{"compound": "monoclinic RuBiAs", "space_group": "P21/c, #14", "system": "(010) surface, d_slab = 6.4 Å", "method": "PBEsol", "density of states within about 0.2 eV of the Fermi energy [states/eV per atom]": 0.639}
{"compound": "Pd2Si", "space_group": "Fm-3m", "system": "(111) surface, 13.1 Å film", "method": "r²SCAN", "density of states within about 0.2 eV of the Fermi energy [states/eV per atom]": 0.415}
{"compound": "tetragonal TaCu5", "space_group": "P4/mmm, #123", "method": "PBEsol", "density of states within about 0.2 eV of the Fermi energy [states/eV per atom]": 0.498}
{"compound": "tetragonal RhPt2Ni2Al5", "space_group": "P4/mmm, #123", "system": "(110) surface, d_slab = 8.3 Å", "method": "HSE06", "density of states within about 0.2 eV of the Fermi energy [states/eV per atom]": 0.284}
{"compound": "CaYAuSn", "space_group": "F-43m", "method": "optB88-vdW", "density of states within about 0.2 eV of the Fermi energy [states/eV per atom]": 0.395, "average Fermi velocity [10⁵ m/s]": 4.719}
{"compound": "monoclinic Pd5Ag2", "space_group": "C2/c, #15", "system": "(001) surface, d_slab = 10.7 Å", "method": "HISS", "density of states within about 0.2 eV of the Fermi energy [states/eV per atom]": 0.702}
{"compound": "RuCu", "system": "thin film exposing the (11-20) face, approximately 8 Å thick, with Ir on the outermost Ru sites", "method": "PBEsol", "density of states within about 0.2 eV of the Fermi energy [states/eV per atom]": 1.219}
{"compound": "Pt2B", "system": "thin film exposing the (10-11) face, approximately 10 Å thick, with Ni on the outermost Pt sites", "method": "WC", "density of states within about 0.2 eV of the Fermi energy [states/eV per atom]": 0.394}